Simulation summary

Task: estimate the r2SCAN result for an O atom (bonded to 3 In and 1 Ga at 2.08 to 2.17 Å) in amorphous InGaZnO4 of low density (5.24 g/cm³) (defect-free, quenched sample 7) (remark: such values missed their lab check; a learned potential made the glass).
Answer: electric quadrupole coupling constant C_Q of the O-17 nucleus -2.63 MHz and asymmetry parameter of the nuclear quadrupole interaction 0.80